DFT results

Formula & Space group & Method & Result \\
\hline
hafnium monohydride & No. 160 & r2SCAN, from the Fermi surface & average unscreened plasma frequency 3.11 eV \\
Ru$_{3}$Rh$_{3}$Ge$_{8}$ & No. 82 & r2SCAN, from the Fermi surface & average unscreened plasma frequency 1.97 eV \\
Ta$_{4}$NiSi & No. 125 & a sum over the Fermi surface (r2SCAN on LDA's structure, without spin-orbit coupling) & average unscreened plasma frequency 2.77 eV; lowest intraband plasma frequency over all polarization directions 2.54 eV; maximum directional plasma frequency ω$_{p}$,max 2.88 eV; rms electron velocity at the Fermi level 3.53 10⁵ m/s; electron mean free path–resistivity product λρ_0 25.0 10⁻¹⁶ Ω m²; best-axis ρλ product 24.4 10⁻¹⁶ Ω m² \\
Ca$_{3}$Pt$_{2}$AuAs$_{3}$ & No. 187 & PBEsol, from the Fermi surface & average unscreened plasma frequency 4.15 eV \\
BaCu$_{2}$Sb$_{2}$ & No. 129 & r2SCAN, from the Fermi surface & average unscreened plasma frequency 4.51 eV \\
ZrCuGe & No. 62 & r2SCAN, from the Fermi surface & average unscreened plasma frequency 3.14 eV \\
LaLuBiO2 & Imma & r2SCAN+rVV10, from the Fermi surface & average unscreened plasma frequency 1.19 eV \\
MnRuP & No. 189 & r2SCAN, from the Fermi surface & average unscreened plasma frequency 3.03 eV \\